Simulation summary

r2SCAN meta-GGA predicts that BaMn₂N₂ (space group P3, No. 143) has a net magnetization of 0.13 Bohr magnetons per atom.
r²SCAN+U predicts that MnZr₂O₅ (space group Cmcm, No. 63) has a net magnetization of 0.00 Bohr magnetons per atom.